Relaxed structures from a DFT study of an O vacancy near the interface of amorphous Al2O3 on SnO(001)

They can include metastable forms and reference structures, such as a clean host or a free molecule. Learned potentials proposed many of the starting structures, and made any amorphous part.

A reaction's end (Al50H2O122Sn48, charge +2), relaxed in r2SCAN+rVV10:
222
Lattice="10.7281 0 0 0 10.7281 0 0 0 28.4067" pbc="T T T"
Sn 9.909 4.724 1.633
Sn 7.133 7.398 1.642
Sn 9.693 10.095 1.647
Sn 1.694 1.991 1.702
Sn 7.024 1.981 1.663
Sn 4.486 4.613 1.667
Sn 1.825 7.402 1.843
Sn 4.286 9.967 1.869
O 8.481 3.387 2.714
O 5.889 5.966 2.793
O 8.573 6.07 2.787
O 0.352 8.772 2.817
O 5.618 0.599 2.869
O 0.261 0.71 2.869
O 8.286 0.722 2.912
O 3.114 3.3 2.89
O 0.424 3.395 2.943
O 3.212 5.979 2.863
O 0.541 6.087 2.92
O 5.723 8.639 2.897
O 8.408 8.757 2.902
O 2.925 0.628 2.966
O 5.795 3.283 2.961
O 3.027 8.643 3.184
Sn 7.209 4.682 3.924
Sn 4.378 1.972 4.038
Sn 9.709 2.056 3.969
Sn 1.816 4.663 4.024
Sn 9.797 7.402 3.971
Sn 7.045 10.052 4.013
Sn 4.511 7.254 4.057
Sn 1.584 10.079 4.076
Sn 1.678 1.931 6.516
Sn 7.046 1.952 6.464
Sn 4.496 4.58 6.491
Sn 9.879 4.642 6.49
Sn 1.786 7.3 6.539
Sn 7.156 7.335 6.514
Sn 4.341 9.928 6.519
Sn 9.716 9.986 6.533
O 5.657 0.562 7.619
O 3.097 3.24 7.65
O 8.482 3.305 7.591
O 8.563 5.998 7.639
O 2.963 0.548 7.666
O 0.275 0.611 7.714
O 8.321 0.635 7.682
O 3.194 5.917 7.662
O 5.878 5.947 7.657
O 0.522 5.965 7.734
O 0.369 8.647 7.685
O 5.743 8.632 7.721
O 0.413 3.284 7.781
O 5.793 3.251 7.761
O 3.067 8.592 7.818
O 8.412 8.684 7.807
Sn 4.376 1.887 8.79
Sn 9.701 1.955 8.783
Sn 1.832 4.601 8.804
Sn 7.195 4.623 8.771
Sn 4.482 7.236 8.812
Sn 9.825 7.292 8.829
Sn 1.674 9.977 8.829
Sn 7.022 10.03 8.801
Sn 4.513 4.606 11.191
Sn 1.686 1.78 11.284
Sn 7.074 1.755 11.325
Sn 9.922 4.494 11.272
Sn 1.874 7.29 11.279
Sn 9.698 9.916 11.259
Sn 7.101 7.188 11.353
Sn 4.337 9.863 11.468
O 3.272 5.921 12.319
O 8.282 0.441 12.441
O 0.229 0.542 12.369
O 3.417 3.163 12.397
O 0.587 5.911 12.393
O 0.377 8.588 12.377
O 0.508 3.193 12.509
O 8.416 3.182 12.463
O 5.995 5.588 12.459
O 8.644 5.868 12.489
O 2.874 0.508 12.632
O 5.6 0.587 12.6
O 5.744 8.498 12.559
O 8.458 8.508 12.594
O 3.029 8.562 12.753
Sn 9.926 7.225 13.42
Sn 1.951 4.516 13.528
Sn 9.788 1.859 13.659
Sn 7.404 4.636 13.733
Sn 7.08 9.865 13.712
Sn 4.18 1.73 13.799
Sn 4.391 7.191 13.792
Sn 1.558 9.9 13.759
O 10.539 4.577 15.599
H 7.038 1.645 15.72
H 6.435 2.067 15.864
Al 10.478 6.54 15.929
O 1.588 6.262 16.04
O 3.166 8.793 16.321
Al 1.423 4.542 16.553
O 0.182 8.208 16.648
O 2.649 3.445 16.896
O 8.995 6.059 16.899
Al 1.974 7.724 16.958
Al 9.586 4.384 17.101
O 0.61 1.62 17.239
O 8.94 0.042 17.27
Al 3.927 9.791 17.525
O 8.697 2.965 17.551
O 5.882 4.024 17.635
Al 9.923 9.291 17.631
Al 2.249 1.986 17.741
O 3.473 0.717 17.77
Al 9.757 1.512 17.859
O 8.362 8.53 17.93
O 5.701 9.397 17.935
O 0.346 4.715 18.032
Al 7.383 10.212 18.165
Al 7.027 2.958 18.363
O 4.378 6.723 18.437
Al 8.402 6.845 18.378
O 1.758 7.104 18.629
O 6.759 1.221 18.678
O 6.791 6.623 18.874
Al 5.575 7.898 18.947
Al 5.805 5.114 19.004
O 3.041 9.343 19.009
O 0.018 9.423 19.2
Al 0.545 5.916 19.375
O 9.638 1.239 19.573
O 2.259 1.938 19.6
O 9.498 6.17 19.571
Al 3.287 6.164 19.67
Al 3.047 0.271 19.797
O 7.143 4.066 19.782
Al 1.622 8.572 19.916
O 7.726 10.104 19.946
O 1.952 4.999 20.137
O 4.625 5.157 20.396
Al 9.573 10.065 20.446
Al 6.47 0.77 20.451
O 4.6 0.576 20.614
O 5.717 8.394 20.673
Al 2.138 3.294 20.759
O 0.583 7.269 20.762
O 3.032 7.375 20.993
Al 10.02 2.023 21.055
O 1.946 9.999 21.058
O 8.971 8.456 21.292
O 6.281 2.291 21.397
Al 9.439 6.67 21.358
Al 7.258 8.995 21.522
O 0.617 3.051 21.552
Al 7.285 3.878 21.564
O 10.095 0.397 21.812
O 8.886 3.144 21.813
O 3.602 3.166 21.754
Al 4.657 1.788 21.939
O 7.889 5.799 21.878
Al 4.495 7.922 21.891
Al 1.51 6.436 22.079
O 6.89 10.674 22.085
Al 4.374 4.837 22.199
O 10.612 5.581 22.333
O 5.012 6.486 22.707
Al 2.132 9.492 22.727
Al 10.142 3.9 22.918
O 2.659 5.287 22.869
O 3.89 9.213 22.942
O 6.047 4.317 22.989
Al 6.752 6.331 23.133
O 6.924 8.23 23.083
O 1.52 7.857 23.214
Al 10.527 0.576 23.528
O 4.417 1.074 23.53
Al 7.41 0.607 23.601
O 1.394 10.622 23.823
O 10.533 2.299 23.902
O 7.319 2.265 24.114
O 8.973 10.679 24.109
O 9.139 4.4 24.329
Al 4.697 9.973 24.335
O 4.024 3.672 24.616
Al 2.682 4.825 24.606
Al 5.89 3.349 24.66
O 7.162 6.617 24.841
O 6.44 10.393 24.813
Al 1.473 7.448 24.924
Al 6.957 8.43 24.893
Al 3.757 1.833 25.066
O 1.095 4.303 25.171
O 5.159 8.403 25.256
Al 8.41 2.984 25.419
O 2.916 6.436 25.391
O 10.697 6.724 25.46
Al 0.515 2.547 25.554
O 3.62 10.604 25.604
O 2.123 1.837 25.683
Al 10.113 5.027 25.685
Al 1.704 0.008 25.783
O 1.439 8.918 25.798
O 5.314 2.029 25.869
O 7.002 4.019 25.895
Al 9.115 10.597 25.897
O 10.714 0.59 25.954
O 8.497 8.856 26.022
Al 7.087 5.703 26.347
Al 4.344 7.196 26.292
Al 6.336 0.736 26.416
O 8.041 1.177 26.423
O 9.881 3.321 26.439
Al 9.62 7.55 26.669
O 8.794 5.974 26.863
O 5.573 6.223 27.009
Al 3.903 9.985 27.342
O 3.435 8.232 27.426
Al 1.619 8.696 27.576
O 5.532 10.513 27.595
O 2.16 10.409 27.681
O 10.707 8.146 27.901

A reaction's end (Al50H2O122Sn48, charge +2), relaxed in r2SCAN+rVV10:
222
Lattice="10.7281 0 0 0 10.7281 0 0 0 28.4067" pbc="T T T"
Sn 7.118 1.911 1.687
Sn 1.788 1.979 1.72
Sn 4.554 4.552 1.688
Sn 9.969 4.714 1.655
Sn 7.14 7.323 1.665
Sn 9.715 10.088 1.663
Sn 1.826 7.388 1.845
Sn 4.313 9.916 1.875
O 8.582 3.343 2.718
O 3.233 5.95 2.819
O 8.599 6.026 2.817
O 0.345 8.777 2.826
O 5.685 0.515 2.864
O 0.332 0.716 2.854
O 3.22 3.27 2.941
O 0.526 3.4 2.938
O 5.916 5.882 2.855
O 5.714 8.555 2.9
O 8.401 8.714 2.875
O 2.993 0.598 2.998
O 8.355 0.681 2.999
O 5.899 3.195 2.969
O 0.564 6.094 2.965
O 3.019 8.609 3.192
Sn 9.801 2.044 3.988
Sn 7.275 4.609 3.952
Sn 1.886 4.654 4.037
Sn 9.807 7.393 3.986
Sn 7.07 9.983 4.031
Sn 4.47 1.912 4.061
Sn 4.51 7.198 4.064
Sn 1.613 10.062 4.085
Sn 1.791 1.912 6.542
Sn 7.163 1.859 6.533
Sn 4.576 4.51 6.519
Sn 9.94 4.626 6.529
Sn 7.152 7.235 6.529
Sn 1.777 7.277 6.545
Sn 4.376 9.875 6.539
Sn 9.734 9.988 6.555
O 8.604 3.252 7.62
O 3.207 5.873 7.618
O 3.048 0.52 7.729
O 5.734 0.458 7.664
O 0.361 0.62 7.701
O 3.227 3.203 7.714
O 5.898 5.839 7.739
O 8.583 5.942 7.693
O 5.727 8.525 7.707
O 0.343 8.656 7.694
O 8.396 0.581 7.844
O 5.913 3.145 7.785
O 0.546 3.3 7.775
O 0.544 5.982 7.823
O 3.043 8.556 7.816
O 8.399 8.621 7.754
Sn 4.485 1.818 8.83
Sn 9.831 1.943 8.833
Sn 7.263 4.535 8.822
Sn 1.913 4.588 8.813
Sn 4.465 7.181 8.818
Sn 9.818 7.295 8.839
Sn 7.046 9.906 8.843
Sn 1.696 9.952 8.84
Sn 4.471 4.523 11.235
Sn 1.891 1.748 11.286
Sn 10.024 4.446 11.274
Sn 1.831 7.253 11.349
Sn 9.757 10.001 11.295
Sn 7.161 7.243 11.357
Sn 4.363 9.713 11.501
Sn 7.133 1.772 11.645
O 0.37 0.57 12.37
O 0.722 3.206 12.427
O 3.24 5.845 12.37
O 0.337 8.614 12.425
O 3.542 3.072 12.465
O 8.746 3.209 12.525
O 0.51 5.91 12.494
O 8.428 8.554 12.49
O 5.699 0.189 12.647
O 3.02 0.429 12.622
O 8.44 5.908 12.57
O 8.429 0.474 12.723
O 5.73 8.195 12.672
O 2.995 8.495 12.838
O 5.778 4.983 13.023
H 6.303 2.531 13.237
Sn 9.85 7.234 13.425
Sn 1.993 4.453 13.579
Sn 9.995 1.831 13.728
H 5.194 4.646 13.722
Sn 4.423 1.613 13.841
Sn 7.125 9.762 13.803
Sn 1.602 9.935 13.785
Sn 7.689 4.428 13.958
Sn 4.284 7.21 13.956
O 10.518 4.614 15.59
Al 10.451 6.577 15.928
O 1.563 6.294 16.034
O 3.155 8.803 16.302
Al 1.397 4.573 16.557
O 0.163 8.243 16.643
O 2.628 3.491 16.93
O 8.968 6.088 16.894
Al 1.95 7.752 16.96
Al 9.552 4.409 17.086
O 0.578 1.663 17.234
O 8.911 0.066 17.255
O 8.655 2.986 17.515
Al 3.896 9.82 17.511
O 5.855 4.064 17.6
Al 9.892 9.317 17.622
Al 2.217 2.017 17.742
O 3.434 0.741 17.759
Al 9.722 1.54 17.844
O 8.331 8.556 17.918
O 5.665 9.419 17.921
O 0.305 4.738 18.026
Al 7.35 10.235 18.146
Al 6.986 2.983 18.332
O 4.336 6.749 18.421
Al 8.366 6.871 18.37
O 6.719 1.244 18.645
O 1.719 7.12 18.623
O 6.752 6.648 18.857
Al 5.536 7.921 18.934
Al 5.769 5.138 18.984
O 2.99 9.363 18.981
O 10.709 9.447 19.194
Al 0.504 5.934 19.371
O 9.595 1.269 19.557
O 2.22 1.954 19.598
O 9.458 6.191 19.563
Al 3.248 6.182 19.657
Al 3.006 0.287 19.786
O 7.102 4.084 19.758
Al 1.584 8.589 19.909
O 7.686 10.131 19.927
O 1.912 5.019 20.13
Al 6.432 0.792 20.428
O 4.589 5.176 20.377
Al 9.531 10.085 20.435
O 4.563 0.593 20.595
O 5.676 8.416 20.658
Al 2.099 3.313 20.753
O 0.543 7.29 20.754
Al 9.98 2.045 21.042
O 2.994 7.397 20.977
O 1.915 10.016 21.046
Al 9.396 6.69 21.349
O 8.927 8.477 21.277
O 6.241 2.311 21.373
O 0.578 3.071 21.543
Al 7.245 3.897 21.543
Al 7.215 9.016 21.511
O 3.567 3.183 21.739
O 10.057 0.418 21.796
O 8.847 3.167 21.796
Al 4.621 1.803 21.924
O 7.847 5.819 21.861
Al 4.456 7.941 21.879
Al 1.469 6.453 22.069
O 6.851 10.696 22.068
Al 4.336 4.853 22.184
O 10.57 5.601 22.321
O 4.972 6.503 22.691
Al 2.095 9.509 22.718
Al 10.101 3.918 22.907
O 2.62 5.304 22.853
O 3.853 9.23 22.931
O 6.008 4.335 22.971
Al 6.712 6.348 23.12
O 6.882 8.248 23.07
O 1.482 7.874 23.203
Al 10.487 0.593 23.515
O 4.377 1.09 23.514
Al 7.37 0.623 23.588
O 1.354 10.639 23.81
O 10.488 2.315 23.888
O 7.279 2.282 24.095
O 8.934 10.692 24.094
O 9.097 4.418 24.316
Al 4.658 9.988 24.325
Al 5.851 3.365 24.645
O 3.985 3.688 24.599
Al 2.643 4.841 24.591
O 7.124 6.633 24.827
O 6.401 10.409 24.8
Al 1.433 7.466 24.914
Al 6.918 8.446 24.881
Al 3.718 1.849 25.051
O 1.054 4.318 25.152
O 5.119 8.419 25.243
Al 8.37 2.999 25.405
O 2.875 6.452 25.376
O 10.658 6.74 25.448
Al 0.475 2.564 25.539
O 3.58 10.621 25.592
O 2.082 1.853 25.669
Al 10.071 5.044 25.673
Al 1.665 0.025 25.774
O 1.399 8.935 25.787
O 10.674 0.606 25.94
O 5.275 2.046 25.852
O 6.963 4.035 25.879
Al 9.076 10.612 25.883
O 8.458 8.872 26.011
Al 7.047 5.718 26.334
Al 4.303 7.21 26.278
Al 6.297 0.754 26.404
O 8.002 1.195 26.402
O 9.842 3.337 26.424
Al 9.582 7.564 26.661
O 8.755 5.988 26.848
O 5.53 6.234 26.989
Al 3.865 10 27.332
O 3.395 8.246 27.411
Al 1.581 8.71 27.567
O 5.49 10.534 27.582
O 2.124 10.423 27.674
O 10.67 8.16 27.89

A reaction's end (Al50H2O122Sn48, charge +2), relaxed in r2SCAN+rVV10:
222
Lattice="10.7281 0 0 0 10.7281 0 0 0 28.4067" pbc="T T T"
Sn 1.686 2.03 1.721
Sn 7.018 2 1.68
Sn 4.476 4.652 1.683
Sn 9.897 4.74 1.652
Sn 7.126 7.412 1.657
Sn 9.681 10.116 1.669
Sn 1.812 7.445 1.858
Sn 4.272 10.01 1.879
O 8.472 3.394 2.732
O 5.879 5.994 2.817
O 8.563 6.078 2.806
O 0.341 8.799 2.839
O 5.608 0.628 2.884
O 0.253 0.738 2.872
O 8.28 0.728 2.922
O 3.106 3.346 2.903
O 3.2 6.031 2.869
O 0.532 6.116 2.915
O 5.709 8.669 2.886
O 8.397 8.765 2.915
O 2.917 0.673 2.98
O 5.787 3.31 2.962
O 0.416 3.422 2.963
O 3.018 8.693 3.186
Sn 7.198 4.699 3.945
Sn 9.701 2.074 3.989
Sn 1.806 4.704 4.038
Sn 9.788 7.419 3.989
Sn 7.031 10.067 4.027
Sn 4.371 2.012 4.055
Sn 4.502 7.296 4.068
Sn 1.575 10.116 4.093
Sn 1.678 1.969 6.545
Sn 7.043 1.966 6.495
Sn 4.485 4.623 6.521
Sn 9.867 4.655 6.514
Sn 7.146 7.348 6.536
Sn 4.332 9.976 6.546
Sn 1.778 7.34 6.561
Sn 9.707 10.002 6.557
O 8.476 3.308 7.618
O 0.272 0.636 7.72
O 2.959 0.602 7.702
O 5.654 0.593 7.66
O 8.318 0.637 7.712
O 3.091 3.293 7.679
O 0.509 5.99 7.739
O 3.181 5.969 7.69
O 5.865 5.978 7.692
O 8.551 6.002 7.66
O 0.358 8.67 7.71
O 5.734 8.662 7.72
O 0.408 3.309 7.808
O 5.787 3.283 7.767
O 3.059 8.645 7.834
O 8.403 8.686 7.826
Sn 4.375 1.934 8.824
Sn 9.702 1.967 8.809
Sn 1.816 4.641 8.828
Sn 7.184 4.638 8.797
Sn 4.472 7.286 8.835
Sn 9.815 7.307 8.847
Sn 7.015 10.037 8.827
Sn 1.664 10.014 8.857
Sn 4.464 4.691 11.205
Sn 9.912 4.505 11.277
Sn 1.874 7.37 11.335
Sn 9.739 9.929 11.298
Sn 7.095 1.72 11.361
Sn 1.736 1.813 11.373
Sn 7.071 7.196 11.388
Sn 4.328 9.941 11.595
O 0.258 0.56 12.419
O 3.393 3.241 12.409
O 0.578 5.936 12.378
O 3.263 6.01 12.375
O 0.372 8.611 12.446
O 8.313 0.422 12.48
O 0.483 3.219 12.53
O 8.375 3.159 12.485
O 5.993 5.556 12.463
O 8.637 5.849 12.504
O 5.729 8.527 12.614
O 8.444 8.489 12.61
O 5.636 0.625 12.702
O 2.898 0.609 12.834
O 3.016 8.642 12.867
Sn 9.909 7.22 13.426
Sn 1.936 4.562 13.534
Sn 9.79 1.876 13.688
Sn 7.385 4.627 13.749
Sn 7.105 9.859 13.761
Sn 4.243 1.871 13.914
Sn 4.361 7.262 13.889
Sn 1.55 9.963 13.884
O 10.498 4.554 15.588
H 7.07 1.602 15.796
H 6.386 1.87 15.948
Al 10.443 6.524 15.914
O 1.546 6.237 16.036
O 3.178 8.698 16.272
Al 1.382 4.516 16.531
O 0.158 8.193 16.635
O 2.634 3.454 16.855
O 8.963 6.043 16.891
Al 1.955 7.697 16.928
O 3.538 0.749 17.033
Al 9.554 4.369 17.088
O 8.922 0.028 17.249
O 0.62 1.583 17.201
Al 3.895 9.844 17.387
Al 2.323 1.89 17.541
O 8.694 2.934 17.54
O 5.888 4.003 17.64
Al 9.898 9.275 17.608
Al 9.771 1.488 17.826
O 8.334 8.519 17.913
O 5.669 9.418 17.907
O 0.316 4.701 18.019
Al 7.357 10.208 18.137
Al 7.032 2.925 18.35
O 4.315 6.819 18.393
Al 8.381 6.836 18.363
O 1.728 7.136 18.615
O 6.736 1.203 18.681
O 6.762 6.61 18.848
Al 5.565 7.911 18.899
O 2.919 9.56 18.888
Al 5.848 5.074 19.014
O 10.714 9.399 19.189
Al 0.538 5.902 19.349
O 2.4 1.838 19.448
O 9.628 1.201 19.54
Al 3.292 6.179 19.627
O 9.487 6.167 19.553
O 7.168 4.037 19.778
Al 1.577 8.573 19.863
O 7.71 10.081 19.924
Al 2.985 0.214 20.003
O 1.978 4.983 20.061
O 4.632 5.171 20.348
Al 6.47 0.738 20.446
Al 9.545 10.046 20.424
Al 2.183 3.245 20.6
O 5.709 8.39 20.641
O 4.593 0.535 20.652
O 0.581 7.244 20.753
Al 10.033 1.992 21.009
O 3.033 7.391 20.95
O 1.922 9.935 21.096
Al 9.44 6.646 21.338
O 8.961 8.431 21.278
O 6.298 2.263 21.384
O 0.671 2.986 21.406
Al 7.249 8.969 21.502
Al 7.307 3.848 21.561
O 3.613 3.146 21.665
O 10.101 0.37 21.783
O 8.916 3.115 21.791
Al 4.677 1.789 21.942
O 7.897 5.768 21.869
Al 4.499 7.905 21.864
Al 4.371 4.819 22.149
Al 1.51 6.401 22.06
O 6.898 10.647 22.073
O 10.623 5.531 22.296
O 5.013 6.462 22.667
O 2.673 5.263 22.837
Al 2.124 9.42 22.764
Al 10.153 3.868 22.901
O 3.889 9.183 22.935
O 6.037 4.288 22.958
Al 6.748 6.308 23.112
O 6.912 8.204 23.061
O 1.516 7.797 23.219
Al 10.539 0.556 23.498
O 4.417 1.06 23.518
Al 7.411 0.586 23.587
O 10.602 2.286 23.836
O 1.393 10.584 23.817
O 7.317 2.247 24.091
O 8.981 10.675 24.086
O 9.14 4.359 24.305
Al 4.699 9.944 24.33
Al 5.885 3.325 24.642
O 4.023 3.639 24.591
Al 2.69 4.8 24.578
O 7.159 6.59 24.819
O 6.442 10.369 24.795
Al 1.473 7.407 24.936
Al 6.955 8.403 24.875
Al 3.759 1.804 25.06
O 1.098 4.285 25.142
O 5.159 8.376 25.24
Al 8.396 2.956 25.416
O 2.923 6.403 25.381
O 10.689 6.693 25.445
Al 0.526 2.526 25.521
O 3.624 10.582 25.595
O 2.126 1.813 25.674
Al 10.107 4.999 25.664
O 1.447 8.887 25.789
Al 1.704 10.711 25.782
O 10.714 0.577 25.922
O 5.318 2.006 25.856
O 6.996 3.998 25.875
Al 9.118 10.576 25.875
O 8.497 8.834 25.992
Al 7.082 5.681 26.331
Al 4.343 7.176 26.287
Al 6.337 0.71 26.405
O 8.042 1.159 26.397
O 9.885 3.288 26.406
Al 9.613 7.524 26.654
O 8.789 5.944 26.84
O 5.574 6.201 26.993
Al 3.902 9.967 27.348
O 3.437 8.213 27.42
Al 1.615 8.673 27.58
O 5.538 10.48 27.576
O 2.154 10.39 27.663
O 10.698 8.126 27.876

A reaction's end (Al50H2O122Sn48, charge +2), relaxed in HSE06+D3(BJ):
222
Lattice="10.7281 0 0 0 10.7281 0 0 0 28.4067" pbc="T T T"
Sn 7.187 2.055 1.687
Sn 1.843 2.156 1.743
Sn 4.613 4.783 1.692
Sn 10.035 4.808 1.67
Sn 7.182 7.462 1.674
Sn 9.749 10.179 1.701
Sn 1.84 7.59 1.895
Sn 4.317 10.146 1.878
O 8.662 3.421 2.731
O 5.712 0.713 2.848
O 0.378 0.837 2.802
O 8.657 6.106 2.781
O 3.279 6.211 2.807
O 5.717 8.764 2.819
O 5.981 3.391 2.907
O 3.298 3.512 2.918
O 5.97 6.084 2.901
O 0.618 6.218 2.932
O 8.409 8.785 2.913
O 0.354 8.896 2.907
O 3.039 0.836 3.03
O 8.4 0.757 2.966
O 0.606 3.519 2.976
O 3.033 8.857 3.164
Sn 4.541 2.143 4.048
Sn 9.864 2.14 3.991
Sn 7.337 4.749 3.951
Sn 1.949 4.835 4.038
Sn 9.831 7.474 4.007
Sn 7.085 10.122 4.015
Sn 4.559 7.43 4.053
Sn 1.652 10.255 4.105
Sn 7.253 2.034 6.495
Sn 1.889 2.117 6.517
Sn 10.025 4.711 6.519
Sn 4.665 4.802 6.511
Sn 7.229 7.394 6.522
Sn 1.855 7.478 6.523
Sn 9.807 10.063 6.516
Sn 4.442 10.168 6.508
O 0.444 0.72 7.566
O 5.81 0.732 7.636
O 8.702 3.325 7.635
O 3.329 3.499 7.635
O 8.661 6.014 7.634
O 3.299 6.179 7.635
O 5.791 8.787 7.587
O 8.49 0.652 7.728
O 6.015 3.418 7.665
O 0.629 6.078 7.705
O 0.418 8.769 7.685
O 3.112 8.851 7.729
O 3.125 0.819 7.75
O 0.648 3.39 7.78
O 5.976 6.106 7.784
O 8.466 8.693 7.758
Sn 9.938 2 8.774
Sn 4.586 2.12 8.793
Sn 7.349 4.701 8.793
Sn 1.992 4.79 8.789
Sn 9.908 7.379 8.811
Sn 4.546 7.492 8.776
Sn 7.12 10.078 8.78
Sn 1.764 10.165 8.798
Sn 7.451 1.866 11.238
Sn 10.171 4.433 11.226
Sn 4.582 4.965 11.21
Sn 7.194 7.33 11.288
Sn 1.86 7.523 11.336
Sn 4.423 10.044 11.268
Sn 9.988 10.053 11.33
Sn 2.361 1.874 11.928
H 6.353 3.451 12.146
O 8.719 5.751 12.281
O 5.787 8.788 12.305
O 8.87 3.073 12.364
O 3.493 3.661 12.386
O 0.687 5.887 12.385
O 3.309 6.34 12.446
O 0.296 8.501 12.442
O 8.421 0.37 12.464
O 5.712 0.747 12.456
O 5.987 6.046 12.544
O 0.504 0.501 12.557
O 0.817 3.204 12.574
O 3.082 9.113 12.664
O 8.341 8.344 12.762
H 5.195 1.4 12.942
Sn 9.876 7.094 13.364
Sn 7.342 4.538 13.451
Sn 2.115 4.731 13.521
Sn 10.097 1.962 13.716
Sn 4.59 7.529 13.688
Sn 7.163 9.912 13.661
O 2.775 1.256 13.964
Sn 1.706 10.097 14.058
Sn 3.994 2.188 15.482
O 10.431 4.423 15.588
Al 10.336 6.438 15.871
O 1.433 6.164 16.1
Al 1.308 4.424 16.42
O 3.053 8.65 16.409
O 2.465 3.155 16.716
O 0.026 8.109 16.665
O 8.921 5.919 16.918
Al 1.8 7.642 16.949
O 3.411 0.733 17.04
Al 9.521 4.254 17.1
O 0.43 1.415 17.334
O 8.779 10.648 17.302
Al 3.797 9.771 17.469
O 8.566 2.873 17.583
Al 9.78 9.181 17.648
Al 2.059 1.723 17.718
O 5.632 3.827 17.733
Al 9.561 1.387 17.903
O 0.321 4.55 18.007
O 8.227 8.408 17.96
O 5.549 9.328 17.962
Al 7.246 10.095 18.177
Al 6.894 2.849 18.401
Al 8.315 6.715 18.37
O 4.284 6.634 18.462
O 6.624 1.11 18.694
O 1.663 7.08 18.651
O 6.693 6.489 18.836
Al 5.504 7.79 18.926
O 2.804 9.58 18.939
Al 5.685 5.008 19.033
O 10.611 9.326 19.224
Al 0.482 5.8 19.334
O 2.3 1.753 19.524
O 9.465 1.113 19.615
O 9.438 6.056 19.553
Al 3.209 6.105 19.705
O 7.043 3.982 19.783
Al 1.469 8.498 19.902
O 7.6 9.988 19.952
Al 2.889 0.132 20.137
O 1.902 4.895 20.076
O 4.529 5.078 20.419
Al 6.388 0.652 20.475
Al 9.446 9.968 20.465
O 4.508 0.47 20.698
Al 2.092 3.188 20.683
O 5.63 8.28 20.659
O 0.502 7.152 20.774
O 2.958 7.335 20.983
Al 9.927 1.899 21.072
O 1.821 9.834 21.152
Al 9.362 6.556 21.336
O 8.869 8.34 21.283
O 6.226 2.186 21.383
O 0.564 2.909 21.416
Al 7.162 8.884 21.518
Al 7.215 3.787 21.563
O 3.525 3.054 21.709
O 10.03 0.278 21.822
O 8.818 3.052 21.802
O 7.811 5.692 21.871
Al 4.431 7.819 21.905
Al 4.622 1.726 21.981
Al 1.403 6.321 22.103
O 6.817 10.567 22.087
Al 4.287 4.734 22.206
O 10.528 5.449 22.309
O 4.928 6.375 22.709
Al 2.047 9.313 22.815
Al 10.051 3.795 22.917
O 2.578 5.18 22.852
O 5.956 4.201 22.963
O 3.812 9.105 22.957
Al 6.67 6.234 23.121
O 6.813 8.123 23.065
O 1.434 7.701 23.259
O 4.353 0.985 23.536
Al 7.324 0.506 23.603
Al 10.463 0.466 23.556
O 10.514 2.209 23.825
O 1.326 10.5 23.829
O 7.233 2.167 24.097
O 8.886 10.584 24.083
O 9.057 4.28 24.318
Al 4.622 9.864 24.356
O 3.946 3.565 24.584
Al 2.611 4.723 24.601
Al 5.806 3.242 24.655
O 7.093 6.516 24.814
O 6.361 10.289 24.8
Al 6.874 8.323 24.882
Al 1.4 7.32 24.98
Al 3.682 1.718 25.072
O 1.017 4.207 25.14
O 5.083 8.298 25.238
Al 8.315 2.874 25.422
O 2.85 6.319 25.405
Al 0.448 2.456 25.503
O 10.612 6.606 25.453
O 3.553 10.522 25.608
O 2.041 1.737 25.663
Al 10.021 4.918 25.677
O 1.395 8.807 25.807
Al 1.633 10.629 25.796
O 10.627 0.486 25.86
O 5.238 1.939 25.863
O 6.918 3.923 25.872
Al 9.027 10.486 25.868
O 8.416 8.749 25.984
Al 7.008 5.606 26.324
Al 4.271 7.118 26.304
Al 6.26 0.64 26.401
O 7.965 1.079 26.385
O 9.81 3.2 26.398
Al 9.535 7.443 26.657
O 8.713 5.861 26.831
O 5.504 6.133 26.974
O 3.378 8.161 27.432
Al 3.824 9.916 27.385
Al 1.542 8.61 27.618
O 5.473 10.404 27.557
O 2.07 10.334 27.654
O 10.619 8.059 27.854
